DFT results

* YbFe2Ge2 (space group I4/mmm), spins ferromagnetic: r2SCAN-L (remark: 4f moments left out) DOS within ~0.4 eV of E_F 0.657 states/eV per atom, spin polarization around the Fermi energy -10.52 %, maximum spin magnetic moment on a single atom 1.901 μB
* Nb2W3Sn (space group Cmmm): r²SCAN formation enthalpy 0.18 eV atom⁻¹
* orthorhombic Bi2Se3 (space group Pnma), -1.5% biaxial strain in the (001) plane: HSE calculated minimum direct band gap 1.566 eV; vs experimental value: unstrained Bi2Se3 (R-3m): band gap = 0.3 eV (298 K)
* ordered CdHf0.5Zr0.5N2 (space group P2/m): HISS+SOC (remark: without LO-TO splitting) highest-frequency Γ mode without LO–TO splitting 667 cm-1